Simulation summary

tetragonal TlAuS$_2$ (space group No. 127) was studied in HSE06 with spin-orbit coupling, where its E$_g$^dir − E$_g$ (HSE06+SOC) equals 0.76 eV.
Within HSE06 with spin-orbit coupling, rhombohedral CsPbI$_3$ (space group No. 148) is found to have an E$_g$^dir − E$_g$ (HSE06+SOC) of 0.18 eV.
Within HSE06 with spin-orbit coupling, cubic ZnTe (space group No. 216) is found to have an E$_g$^dir − E$_g$ (HSE06+SOC) of 0.00 eV.
TlLaSe2 (space group P63/mmc) was studied in HSE06 with spin-orbit coupling, where its E$_g$^dir − E$_g$ (HSE06+SOC) equals 0.61 eV.